Calculated properties

* Pd2Ni2Fe7Re3 (P4mm): SevenNet-0 (machine-learned potential) (remark: doubtful: it relaxed to a cell whose proportions differ from the given one's by over 8%; without LO-TO splitting) highest Γ-point phonon frequency 290 cm-1